First-principles data

Within RPBE ΔSCF on r2SCAN+rVV10 geometries, a surface Mo atom (bonded to O and 10 Mo, and to O and C of the adsorbate; 1.2 Å below the adsorbate-free surface's top heavy atom; one of 2 alike) beside intact adsorbed RuCpEt(CO)2 on Mo(110)-(2×1) with 0.5 ML of O in threefold hollow sites (0.89 nm⁻² coverage) (remark: its lab check passed, but had no case like this) is found to have a BE(Mo 3d5/2) relative to the Fermi edge with single-line experimental calibration of 228.14 eV and a molybdenum 3d5/2 core-electron binding energy shift (ΔCEBE) from the same level in the substrate of 0.24 eV.